DFT results

Cu (Fm-3m), W-F pair (W on Cu's site and F on Cu's site), 108-site supercell, 4.11 Å apart, on lattice sites 3.57 Å apart, sharing no host neighbours
functional: r2SCAN meta-GGA
change in the relaxation volume on pairing: 0.6 Å³
largest displacement of a host atom: 0.08 Å
Bader charge of W: 0.54 e
shortest W-Cu distance: 2.56 Å
displacement of W off the lattice site: 0.00 Å
Bader charge of F: -0.75 e

Al (Fm-3m), H-S pair (interstitial H and S off-centre on a vacant Al site), 108-site supercell, 2.52 Å apart, sharing no host neighbours, H beside 3 Al, S beside 3 Al
functional: r2SCAN meta-GGA
change in the relaxation volume on pairing: 0.4 Å³
largest displacement of a host atom: 0.14 Å
Bader charge of H: -0.98 e
shortest H-Al distance: 1.81 Å
Bader charge of S: -1.77 e
shortest S-Al distance: 2.36 Å

cubic iridium (Ir) (Fm-3m), O_Ir–O_Ir pair (both O atoms off-center), 108-site supercell, 2.41 Å apart, on lattice sites 2.72 Å apart, sharing no host neighbours, one O beside 2 Ir, one O beside 3 Ir
functional: r2SCAN meta-GGA
change in the relaxation volume on pairing: -0.1 Å³
largest displacement of a host atom: 0.14 Å
Bader charge of O (the lower of its 2 distinct values): -0.78 e
Bader charge of O (the higher of its 2 distinct values): -0.74 e
shortest O-Ir distance (the lower of its 2 distinct values): 1.94 Å
shortest O-Ir distance (the higher of its 2 distinct values): 1.98 Å

CuAl2 (I4/mcm), Ti-F pair (Ti on Al's site and interstitial F), θ phase structure, 96-site supercell, 3.93 Å apart, sharing 1 host neighbour, F beside 2 Al
functional: r2SCAN meta-GGA
change in the relaxation volume on pairing: -0.2 Å³
largest displacement of a host atom: 0.45 Å
shortest Ti-Cu distance: 2.67 Å
displacement of Ti off the lattice site: 0.17 Å
shortest F-Al distance: 1.77 Å

cubic molybdenum (Mo) (Im-3m), defect pair of interstitial oxygen and off-center fluorine substituting for molybdenum, 108-site cell, pair separation 2.23 Å, no common host neighbours, F with 3 and O with 5 Mo neighbours
functional: r2SCAN meta-GGA
change in the relaxation volume on pairing: -3.6 Å³
largest displacement of a host atom: 0.23 Å
Bader charge of F: -0.77 e
shortest F-Mo distance: 2.10 Å
displacement of F off the lattice site: 1.25 Å
Bader charge of O: -1.17 e

cubic rhodium (Rh) (Fm-3m), pair of nitrogen and oxygen interstitials, 108-site cell, pair separation 3.20 Å, no common host neighbours, N with 4 and O with 4 Rh neighbours
functional: r2SCAN meta-GGA
change in the relaxation volume on pairing: 2.3 Å³
largest displacement of a host atom: 0.28 Å
Bader charge of N: -0.78 e
shortest N-Rh distance: 1.86 Å
Bader charge of O: -0.85 e
shortest O-Rh distance: 1.91 Å